Calculations on the sublimation 1/2 Ti2(C3H9NSi)2(C5H4Me)2Cl2(s) → TiC9ClH16NSi(g) (C3H9NSi has SMILES C[Si](C)(C)[N-2]) (molecular crystal, SG P-421c, 4 f.u./primitive cell) with PBE0-D4//rev-vdW-DF2 (remark: the same calculation in rev-vdW-DF2 missed its lab check on differences between like compounds) yield a magnitude of the static lattice energy (vibrations neglected) of 265.3 kJ mol⁻¹ and a heat of sublimation at 298 K (approximated as static energy − 2RT) of 260.3 kJ mol⁻¹.
With r²SCAN+rVV10//rev-vdW-DF2, we obtain for solid Ga2(C4H10N2O2)(Me)4 (C4H10N2O2 has SMILES CN([O-])CCN(C)[O-]) (molecular crystal, space group Pbcn, 4 formula units per primitive cell) (remark: the same calculation in rev-vdW-DF2 missed its lab check on differences between like compounds) a magnitude of the static lattice energy (vibrations neglected) of 110.8 kJ mol⁻¹ and a heat of sublimation at 298 K (approximated as static energy − 2RT) of 105.8 kJ mol⁻¹.
With r²SCAN+rVV10//rev-vdW-DF2, we obtain for solid Rh(C12H21Si)(C2H4)2 (C12H21Si has SMILES Cc1c(C)c([Si](C)(C)C)[c-](C)c1C) (molecular crystal, SG P-1, 2 f.u./primitive cell) (remark: the same calculation in rev-vdW-DF2 missed its lab check on differences between like compounds) a magnitude of the static lattice energy (vibrations neglected) of 117.5 kJ mol⁻¹ and a heat of sublimation at 298 K (approximated as static energy − 2RT) of 112.6 kJ mol⁻¹.
Calculations on the sublimation Zn4(dmae)4(Et)4(s) → Zn4(dmae)4(Et)4(g) (molecular crystal in P21/c with Z = 4 in the primitive cell, ordered approximant of a disordered structure) with PBE0-D4//rev-vdW-DF2 (remark: the same calculation in rev-vdW-DF2 missed its lab check on differences between like compounds) yield a magnitude of the static lattice energy (vibrations neglected) of 137.4 kJ mol⁻¹, a heat of sublimation at 298 K (approximated as static energy − 2RT) of 132.4 kJ mol⁻¹ and a D4 dispersion correction to the static sublimation energy of 151.4 kJ mol⁻¹.
Calculations on the sublimation Zr2(C8H14NO2)2(OiPr)6(s) → Zr2(C8H14NO2)2(OiPr)6(g) (C8H14NO2 has SMILES COCCN=C(C)C=C(C)[O-]) (molecular crystal, space group P-1, 1 formula unit per primitive cell) with rev-vdW-DF2 (remark: this method missed its lab check on differences between like compounds; this functional's sublimation energies depend on the pseudopotentials) yield a magnitude of the static lattice energy (vibrations neglected) of 197.5 kJ mol⁻¹, a heat of sublimation at 298 K (approximated as static energy − 2RT) of 192.5 kJ mol⁻¹, an energy cost of breaking up the lattice into free molecules without geometry relaxation of 221.4 kJ mol⁻¹ and a negative of the intramolecular strain energy in the crystal of -23.9 kJ mol⁻¹.
With rev-vdW-DF2, we obtain for solid Al(C14H28NSi3)(Et)2 (C14H28NSi3 has SMILES C[Si](C)(C)[C-]([Si](C)(C)C)[Si](C)(C)c1ccccn1) (molecular crystal, SG P-1, 2 f.u./primitive cell) (remark: this method missed its lab check on differences between like compounds; this functional's sublimation energies depend on the pseudopotentials) a magnitude of the static lattice energy (vibrations neglected) of 138.2 kJ mol⁻¹, a heat of sublimation at 298 K (approximated as static energy − 2RT) of 133.3 kJ mol⁻¹, an energy cost of breaking up the lattice into free molecules without geometry relaxation of 143.2 kJ mol⁻¹ and a negative of the intramolecular strain energy in the crystal of -5.0 kJ mol⁻¹.
With rev-vdW-DF2, we obtain for solid Al2(tmeda)(Me)6 (molecular crystal, space group P21/c, 2 formula units per primitive cell) (remark: this method missed its lab check on differences between like compounds; this functional's sublimation energies depend on the pseudopotentials) a magnitude of the static lattice energy (vibrations neglected) of 140.5 kJ mol⁻¹, a molar sublimation enthalpy Δ_subH_m(298 K) of 134.8 kJ mol⁻¹, an energy cost of breaking up the lattice into free molecules without geometry relaxation of 146.7 kJ mol⁻¹ and a negative of the intramolecular strain energy in the crystal of -6.1 kJ mol⁻¹.
With rev-vdW-DF2, we obtain for solid Ga(C4H10NO)(Me)2 (C4H10NO has SMILES CNCCC[O-]) (crystalline molecular solid of P21 symmetry, 2 formula units per primitive unit cell) (remark: this method missed its lab check on differences between like compounds; this functional's sublimation energies depend on the pseudopotentials) a magnitude of the static lattice energy (vibrations neglected) of 118.0 kJ mol⁻¹, a molar sublimation enthalpy Δ_subH_m(298 K) of 112.9 kJ mol⁻¹, an energy cost of breaking up the lattice into free molecules without geometry relaxation of 128.8 kJ mol⁻¹ and a negative of the intramolecular strain energy in the crystal of -10.7 kJ mol⁻¹.